Computed values

| Compound | Space group | System | measured | Theory | Remark | Result |
|---|---|---|---|---|---|---|
| orthorhombic Ca-Mg-Au-Al compound Ca2MgAu3Al4 | C222 | lead at the aluminum position (site 1 of 3), substituted fraction x = 1/12 | - | HSE06 hybrid DFT | - | substitution energy 1.13 eV |
| tetragonal magnesium mercury zinc selenide Mg2HgZnSe4 | I-42m | - | - | WC | - | calculated largest Eg near the Fermi energy 1.011 eV; calculated electronic gap between occupied and empty levels 1.011 eV |
| tetragonal Sc-Ru-In compound ScRuIn (110) | I4mm | film 11.8 angstroms in thickness | - | DFT (PBEsol) | - | surface energy γ 1.60 J/m^2 |
| monoclinic Ag-Au-In compound AgAu4In | C2 | - | - | BLYP | doubtful: it includes the strain energy of another functional's geometry | mixing energy relative to Ag5In and Au5In in the R32 structure -33.29 meV atom⁻¹ |
| tetragonal NbLaNaKO5 | P4/nmm | germanium at the niobium position, substituted fraction x = 1/4 | - | r2SCAN+D3(BJ)-ATM | - | net spin magnetization integrated over the cell 1 Bohr magnetons; maximum site-projected spin moment 0.222 Bohr magnetons |
| tetragonal lanthanum palladium phosphide LaPd5P | P4/mmm | calcium at the lanthanum position, substituted fraction x = 1/4 | - | HSE06 hybrid DFT | - | DOS within ~0.4 eV of EF 0.277 states/eV per atom |
| rhombohedral Ga4BP4Sb | R3m | - | - | DFT (PBEsol) | - | DOS within ~0.2 eV of EF 0.122 states/eV per atom |
| orthorhombic titanium tungsten molybdenum sulfide Ti2WMoS8 | Pmm2 | neutral antisite molybdenum on the titanium sublattice (site 1 of 2), 24 atoms per supercell, pure elements as reference | - | r2SCAN+SOC | doubtful: it includes the strain energy of another functional's geometry | defect formation energy 0.80 eV |
| orthorhombic copper germanium selenide (010) | Imm2 | film 5.8 angstroms in thickness | - | r2SCAN meta-GGA | - | surface energy γ 0.35 J/m^2 |
| Ga2Al2BAs5 | R3m | (11-20) surface, 5.8 Å film | - | r2SCAN meta-GGA | - | VBM depth below vacuum 4.89 eV |
| tetragonal silver copper indium sulfide Ag2CuInS4 (100) | I-4 | film 5.6 angstroms in thickness | - | HSE06 hybrid DFT | - | E_vac − E_CBM 4.34 eV |
| tetragonal ZnCd2SeTe2 (100) | I-4m2 | film 11.0 angstroms in thickness | - | HSE06 hybrid DFT | - | E_vac − E_CBM 3.75 eV |
| tetragonal Y-Ru-Cu compound Y4RuCu3 (110) | P4/mmm | film 9.6 angstroms in thickness | - | DFT (PBEsol) | - | work function 3.41 eV |
| monoclinic cadmium tin zinc oxide Cd2Sn3ZnO6 | Cm | neutral interstitial fluorine, 24-atom host supercell | - | HSE06+D3(BJ) | - | calculated largest Eg near the Fermi energy 0.829 eV; calculated electronic gap between occupied and empty levels 0.000 eV |
| Sr-Mg-In compound Sr3MgIn2 | - | slab cut parallel to the (110) plane, thickness ≈ 9 Å | - | HSE06 hybrid DFT | - | work function 3.11 eV |
| orthorhombic Ta-Ru-Ni compound Ta2RuNi5 | Cmmm | - | - | r2SCAN meta-GGA | - | heat of formation -0.32 eV atom⁻¹ |
| Ti4InC2P | P-6m2 | Sc substituting for Ti (site 2 of 2), 1 in 16 | - | SevenNet-0 (machine-learned potential) | - | substitution energy 0.13 eV |
| Sc3BiSe4S2 | P21/m | - | - | r2SCAN meta-GGA | - | mean atomic volume 23.1 A^3/atom |
| orthorhombic W-Cr compound W2Cr | Cmcm | - | - | DFT-LDA | - | DOS within ~0.2 eV of EF 0.570 states/eV per atom |
| eta-AuSn4 | Ccce | - | AuSn4 (η, PtSn4 type, Aea2): formation enthalpy = -39.5 kJ/mol | r2SCAN meta-GGA | - | heat of formation 0.02 eV atom⁻¹ |
| cubic scandium iridium boride Sc2Ir6B (111) | Fm-3m | film 4.6 angstroms in thickness | - | r2SCAN+SOC | - | DOS within ~0.2 eV of EF 0.666 states/eV per atom |
| tetragonal strontium calcium rhodium germanide SrCaRh2Ge2 | P4mm | cadmium at the calcium position, substituted fraction x = 1/4 | - | HSE06 hybrid DFT | - | substitution energy 1.07 eV |
| tetragonal Ru-Pt-Ni-Al compound Ru2PtNiAl4 (110) | P4mm | film 4.3 angstroms in thickness | - | HSE06 hybrid DFT | - | DOS within ~0.2 eV of EF 0.429 states/eV per atom |
| Ba3ZrRu2O9 | P63/mmc | S substituting for O (next to 2 Ru), 1 in 18 | - | HSE06 hybrid DFT | doubtful: the cell isn't fully relaxed | DOS within ~0.4 eV of EF 0.103 states/eV per atom |
| monoclinic cadmium mercury zinc sulfide Cd2HgZn2S5 | Cm | - | - | Stillinger-Weber (force field) | - | bulk modulus B0 71 GPa |
| monoclinic cadmium tin zinc oxide CdSnZnO3 (010) | P2_1/m | film 8.8 angstroms in thickness | - | r2SCAN meta-GGA | - | surface energy γ 0.61 J/m^2 |
| tetragonal Ca-Ni-Sn compound CaNi4Sn2 | I4/mcm | bismuth at the tin position, substituted fraction x = 1/8 | - | TASK | - | DOS within ~0.4 eV of EF 0.583 states/eV per atom |
| ScTeSe4 | C2/m | sheet, 2 layers | - | r2SCAN+D3(BJ) | - | work function 6.06 eV |
| rhombohedral Sr-Hg-Sn compound Sr4HgSn2 | R-3m | bismuth at the tin position, substituted fraction x = 1/8 | - | MS1 | doubtful | net spin magnetization integrated over the cell 1 Bohr magnetons |
| AlGeTe3 | - | neutral Al vacancy in a sheet, 40-atom cell | - | r2SCAN meta-GGA | - | maximum site-projected spin moment 0.204 Bohr magnetons |
| tetragonal Nb-Cr-Ni compound NbCrNi14 | P4/mmm | neutral antisite niobium on the nickel sublattice (site 5 of 5), 32 atoms per supercell, pure elements as reference | - | DFT (PBEsol) | - | defect formation energy -0.26 eV |
| monoclinic gold gallium sulfide AuGaS2 (010) | Cc | film 12.6 angstroms in thickness | - | r2SCAN+D3(BJ)-ATM+SOC | doubtful: it includes the strain energy of another functional's geometry | surface energy γ 0.46 J/m^2 |